G-phase Ta6Co16Ge7: theory against experiment

### Lattice constant a
| source | value | notes |
|---|---|---|
| measured | 11.42 Å | Mg6Cu16Si7 type |
| PBE | 11.36 Å | calculated |